Formula & Symmetry & System & Functional & Remark & Result \\
\hline
hexagonal UCuSn & No. 194 & +3% biaxial strain in the (0001) plane, other dimensions held & CHGNet 0.3.0 (machine-learned potential) & - & E$_{strain}$ 25.66 meV atom⁻¹; direction-averaged in-plane stress σ$_{ip}$ (positive for tension) 5.961 GPa \\
rhombohedral Cd$_2$Zn$_3$S$_2$Te$_3$ & No. 160 & +2% biaxial strain in the (0001) plane & Stillinger-Weber (force field) & - & E$_{strain}$ 7.294 meV atom⁻¹; direction-averaged in-plane stress σ$_{ip}$ (positive for tension) 2.080 GPa \\
tetragonal K$_4$WO$_5$ & No. 79 & +1% biaxial strain in the (110) plane & PBEsol+D3(BJ)-ATM & - & E$_{strain}$ 0.742 meV atom⁻¹; direction-averaged in-plane stress σ$_{ip}$ (positive for tension) 0.720 GPa \\
tetragonal zirconium germanate & No. 125 & +2% biaxial strain in the (001) plane & PBEsol & - & E$_{strain}$ 10.75 meV atom⁻¹; direction-averaged in-plane stress σ$_{ip}$ (positive for tension) 8.154 GPa \\
monoclinic Sc$_6$Bi$_2$SbTe$_3$ & No. 12 & -3% biaxial strain in the (001) plane & PET-MAD-S 1.6 (machine-learned potential) & - & E$_{strain}$ 13.63 meV atom⁻¹; direction-averaged in-plane stress σ$_{ip}$ (positive for tension) -2.870 GPa \\
tetragonal Cu$_2$ZnO$_4$ & No. 88 & +2.4% biaxial strain in the (001) plane & PBEsol & - & E$_{strain}$ 7.614 meV atom⁻¹; direction-averaged in-plane stress σ$_{ip}$ (positive for tension) 4.969 GPa \\
monoclinic In$_5$GaAs$_2$Sb$_4$ & No. 6 & +1% uniaxial strain along [010], other dimensions held & PBEsol & - & E$_{strain}$ 0.791 meV atom⁻¹; σ (uniaxial, tension positive) 0.992 GPa \\
trigonal Sn$_3$Ge$_2$Si$_7$ & No. 156 & +2% biaxial strain in the (11-20) plane, other dimensions held & PBEsol & - & E$_{strain}$ 9.550 meV atom⁻¹; direction-averaged in-plane stress σ$_{ip}$ (positive for tension) 3.110 GPa \\
trigonal CsInMo$_2$O$_8$ & No. 164 & +1.2% uniaxial strain along [11-20] & PBEsol & - & E$_{strain}$ 0.453 meV atom⁻¹; σ (uniaxial, tension positive) 0.686 GPa \\
tetragonal RuIn$_3$ & No. 136 & +1% uniaxial strain along [100], other dimensions held & PET-MAD-S 1.6 (machine-learned potential) & - & E$_{strain}$ 1.166 meV atom⁻¹; σ (uniaxial, tension positive) 1.628 GPa \\
monoclinic Si$_5$C & No. 10 & -0.75% biaxial strain in the (001) plane & PET-OMAD-S (machine-learned potential) & - & E$_{strain}$ 1.356 meV atom⁻¹; direction-averaged in-plane stress σ$_{ip}$ (positive for tension) -1.782 GPa \\
rhombohedral InAl$_3$BAs$_5$ & No. 160 & +2.25% shear strain between [11-20] and [1-100] & AM05 & doubtful: the k-mesh, or the interpolation on it, may be too coarse & E$_{strain}$ 1.064 meV atom⁻¹; shearing stress 0.765 GPa \\